Calculated properties

## CaMnSi$_{2}$O$_{6}$ (C2/c), vanadium-on-Si substitution, site fraction 1/8
optPBE-vdW results
remark: not the ground state
total magnetic moment per cell: 21 μ_B
largest atomic spin magnetic moment: 4.485 μ_B

## SrScCuTe3 (P21/m), (010) surface, 4.2 Å film
HSE06 results
electron affinity (EA): 3.0 eV

## Hf$_{2}$TiCu$_{4}$Si$_{4}$ (hafnium titanium copper silicide) (C2/m), neutral Cu antisite on the Si site (next to 2 Cu, 4 Hf, 1 Si and 2 Ti), 33-atom host supercell
HSE06 results
near-Fermi-level density of states (DOS, window half-width ≈ 0.4 eV): 0.301 states/eV per atom

## intermetallic MnFe$_{2}$Ni (P-6m2)
PET-OMat-S (machine-learned potential) results
bulk elastic modulus: 139 GPa

## intermetallic WCo$_{2}$Al (P4/mmm)
EAM (force field) results
volume per atom: 14 Å3/atom

## PtNiO$_{2}$ (platinum nickel oxide) (R-3m), (11-20) facet, slab thickness = 7.1 Å
HSE06 results
remark: not the ground state; doubtful
spin polarization near E$_{F}$: 86.37 %

## Au$_{3}$VSe$_{4}$ (gold vanadium selenide) (P-43m), S-on-Se substitution, site fraction 1/16
r²SCAN+D3(BJ)-ATM results
substitutional energy: -0.2 eV

## Y$_{3}$Ni$_{2}$Si$_{2}$ (yttrium nickel silicide) (Immm), (100) facet, slab thickness = 8.0 Å
PBEsol results
electron work function: 3.6 eV

## ZrTiPd2Si4 (Pm)
r²SCAN results
near-Fermi-level density of states (DOS, window half-width ≈ 0.4 eV): 0.414 states/eV per atom

## intermetallic TiRh$_{5}$ (Cmmm), Mn-on-Ti substitution, site fraction 1/6
SevenNet-0 (machine-learned potential) results
substitutional energy: 2.3 eV

## intermetallic Ti$_{6}$Co$_{2}$NiPd$_{3}$ (Cmmm)
r²SCAN+rVV10 results
ΔE$_{f}$: -0.4 eV/atom

## PdNiSb (palladium nickel antimonide) (F-43m), Pb-on-Sb substitution, site fraction 1/8
TPSS results
near-Fermi-level density of states (DOS, window half-width ≈ 0.4 eV): 0.682 states/eV per atom